First-principles data

Crystal & Symmetry & Case & Functional & Remark & Result \\
\hline
Sn$_5$AuSb$_4$ & I4/mmm & (100) slab, 6.4 Å slab & DFT-r2SCAN & - & mean distance to the closest neighbouring atom 2.934 Å; z$_{max}$ − z$_{min}$ of the slab's atomic positions 4.412 Å; shortest interatomic distance 2.740 Å \\
Rh$_2$SrSiAs & I4mm & (100) slab, 8.2 Å slab & DFT-r2SCAN & - & mean distance to the closest neighbouring atom 2.487 Å; z$_{max}$ − z$_{min}$ of the slab's atomic positions 6.817 Å; shortest interatomic distance 2.244 Å \\
Ni$_8$Fe$_3$ & C2/m & (110) slab, 9.5 Å slab & DFT-r2SCAN & - & mean distance to the closest neighbouring atom 2.413 Å; z$_{max}$ − z$_{min}$ of the slab's atomic positions 8.977 Å; shortest interatomic distance 2.358 Å \\
Zn$_2$Zr$_3$Sc$_2$ & R3m & (11$\bar{2}$0) slab, 4.8 Å slab & DFT-r2SCAN & - & mean distance to the closest neighbouring atom 2.818 Å; z$_{max}$ − z$_{min}$ of the slab's atomic positions 2.800 Å; shortest interatomic distance 2.757 Å \\
Pt$_2$ZrHfLa$_2$ & Ibam & (001) slab, 9.3 Å slab & DFT-r2SCAN & - & mean distance to the closest neighbouring atom 2.698 Å; z$_{max}$ − z$_{min}$ of the slab's atomic positions 7.400 Å; shortest interatomic distance 2.557 Å \\
NiPtFe & C2 & (001) slab, 10.6 Å slab & DFT-r2SCAN & - & mean distance to the closest neighbouring atom 2.529 Å; z$_{max}$ − z$_{min}$ of the slab's atomic positions 8.653 Å; shortest interatomic distance 2.436 Å \\
GaIr$_4$Sc$_5$ & P4/mmm & (110) slab, 6.8 Å slab & DFT-r2SCAN & - & mean distance to the closest neighbouring atom 2.728 Å; z$_{max}$ − z$_{min}$ of the slab's atomic positions 4.730 Å; shortest interatomic distance 2.615 Å \\
WTi$_2$CaO$_8$ & C2/m & (010) slab, 9.6 Å slab & DFT-HSE06 & - & mean distance to the closest neighbouring atom 1.836 Å; z$_{max}$ − z$_{min}$ of the slab's atomic positions 8.856 Å; shortest interatomic distance 1.748 Å \\
WRu3 & I4/mmm & (100) surface, 5.7 Å film & DFT-r2SCAN & - & mean distance to the closest neighbouring atom 2.597 Å; z$_{max}$ − z$_{min}$ of the slab's atomic positions 3.904 Å; shortest interatomic distance 2.537 Å \\
Pt$_2$YCa & Fm$\bar{3}$m & (110) slab, 7.3 Å slab & DFT-r2SCAN & - & mean distance to the closest neighbouring atom 2.905 Å; z$_{max}$ − z$_{min}$ of the slab's atomic positions 5.385 Å; shortest interatomic distance 2.835 Å \\
CaLaPd4Ge2 & P-6m2 & (11-20) surface, 4.3 Å film & DFT-r2SCAN & - & mean distance to the closest neighbouring atom 2.533 Å; z$_{max}$ − z$_{min}$ of the slab's atomic positions 2.452 Å; shortest interatomic distance 2.435 Å \\
In$_2$Te$_3$ (indium sesquitelluride) & R$\bar{3}$c & (10$\bar{1}$1) slab, 9.2 Å slab & DFT-r2SCAN & - & mean distance to the closest neighbouring atom 2.867 Å; z$_{max}$ − z$_{min}$ of the slab's atomic positions 7.401 Å; shortest interatomic distance 2.842 Å \\
Cd4ZnS3Se2 & Cm & (010) surface, 4.1 Å film & DFT-HSE06 & - & mean distance to the closest neighbouring atom 2.410 Å; z$_{max}$ − z$_{min}$ of the slab's atomic positions 2.958 Å; shortest interatomic distance 2.255 Å \\
BeCsCl$_3$ & C2/m & (110) slab, 20.9 Å slab & DFT-HSE06 & - & mean distance to the closest neighbouring atom 2.307 Å; z$_{max}$ − z$_{min}$ of the slab's atomic positions 19.68 Å; shortest interatomic distance 1.948 Å \\
CaBaSi & Pnma & (100) slab, 8.4 Å slab & DFT-r2SCAN & - & mean distance to the closest neighbouring atom 3.070 Å; z$_{max}$ − z$_{min}$ of the slab's atomic positions 7.378 Å; shortest interatomic distance 2.875 Å \\
KTlCu2Cl4 & I222 & (010) surface, 7.4 Å film & DFT-r2SCAN & - & mean distance to the closest neighbouring atom 2.366 Å; z$_{max}$ − z$_{min}$ of the slab's atomic positions 6.512 Å; shortest interatomic distance 2.105 Å \\
B$_2$PAs & I$\bar{4}$2d & (110) slab, 6.6 Å slab & DFT-HSE06 & - & mean distance to the closest neighbouring atom 1.941 Å; z$_{max}$ − z$_{min}$ of the slab's atomic positions 5.322 Å; shortest interatomic distance 1.904 Å \\
Ni$_4$Co$_2$La$_3$ & C2/m & (010) slab, 5.9 Å slab & DFT-r2SCAN & - & mean distance to the closest neighbouring atom 2.491 Å; z$_{max}$ − z$_{min}$ of the slab's atomic positions 4.078 Å; shortest interatomic distance 2.202 Å \\
Ni$_2$PtFe$_3$ & Cmmm & (100) slab, 5.4 Å slab & DFT-PBEsol & - & mean distance to the closest neighbouring atom 2.455 Å; z$_{max}$ − z$_{min}$ of the slab's atomic positions 3.671 Å; shortest interatomic distance 2.397 Å \\
CdO & Pm-3n & (110) surface, 8.8 Å film & DFT-HSE06 & - & mean distance to the closest neighbouring atom 2.124 Å; z$_{max}$ − z$_{min}$ of the slab's atomic positions 6.561 Å; shortest interatomic distance 2.022 Å \\
TaNaOCl$_4$ & C2/m & freestanding sheet, 2 monolayers & HSE06+D3 & - & mean distance to the closest neighbouring atom 2.313 Å; thickness excluding van der Waals radii 10.28 Å \\
NiPd$_6$Cr$_2$ & Fmmm & (010) slab, 11.1 Å slab & DFT-PBEsol & not the ground state & mean distance to the closest neighbouring atom 2.545 Å; z$_{max}$ − z$_{min}$ of the slab's atomic positions 9.044 Å; shortest interatomic distance 2.508 Å \\
Ga$_2$ZnCuLa & I$\bar{4}$m2 & (100) slab, 8.5 Å slab & DFT-r2SCAN & - & mean distance to the closest neighbouring atom 2.580 Å; z$_{max}$ − z$_{min}$ of the slab's atomic positions 6.824 Å; shortest interatomic distance 2.404 Å \\
Hf$_2$PSe & R3m & (11$\bar{2}$0) slab, 5.4 Å slab & DFT-r2SCAN & - & mean distance to the closest neighbouring atom 2.511 Å; z$_{max}$ − z$_{min}$ of the slab's atomic positions 4.109 Å; shortest interatomic distance 2.428 Å \\
Zn$_3$Cu$_2$Ag & P4/mmm & (110) slab, 6.0 Å slab & DFT-r2SCAN & - & mean distance to the closest neighbouring atom 2.542 Å; z$_{max}$ − z$_{min}$ of the slab's atomic positions 4.280 Å; shortest interatomic distance 2.442 Å \\
PuOBr & P4/nmm & (100) surface, 6.1 Å film & DFT-PBEsol & - & mean distance to the closest neighbouring atom 2.469 Å; z$_{max}$ − z$_{min}$ of the slab's atomic positions 3.896 Å; shortest interatomic distance 2.145 Å \\
RuV & - & thin (110)-oriented layer, ca. 13 Å thick, outermost ruthenium exchanged for copper & DFT-PBEsol & - & mean distance to the closest neighbouring atom 2.527 Å; thickness excluding van der Waals radii 10.68 Å; distance from a substituted site to the nearest host atom in the film 2.552 Å \\
BaPdInSn2 & - & (100) film, about 10 Å thick (on the ordered crystal's own axes), with Ga for the outermost In & DFT-PBEsol & - & mean distance to the closest neighbouring atom 2.803 Å; thickness excluding van der Waals radii 7.301 Å; distance from a substituted site to the nearest host atom in the film 2.501 Å \\
NbTa$_2$ZrN$_4$ & P4mm & (110) slab, 8.8 Å slab & DFT-r2SCAN & - & mean distance to the closest neighbouring atom 2.153 Å; z$_{max}$ − z$_{min}$ of the slab's atomic positions 7.127 Å; shortest interatomic distance 2.087 Å \\
NiBaSb & P2$_1$3 & (110) slab, 9.7 Å slab & DFT-r2SCAN & - & mean distance to the closest neighbouring atom 2.646 Å; z$_{max}$ − z$_{min}$ of the slab's atomic positions 8.924 Å; shortest interatomic distance 2.377 Å \\
IrCu3 & R-3m & (11-20) surface, 5.2 Å film & DFT-r2SCAN & - & mean distance to the closest neighbouring atom 2.417 Å; z$_{max}$ − z$_{min}$ of the slab's atomic positions 3.709 Å; shortest interatomic distance 2.401 Å \\
Ga$_2$LaSr & P2$_1$/m & (010) slab, 8.7 Å slab & DFT-r2SCAN & - & mean distance to the closest neighbouring atom 2.879 Å; z$_{max}$ − z$_{min}$ of the slab's atomic positions 6.748 Å; shortest interatomic distance 2.563 Å \\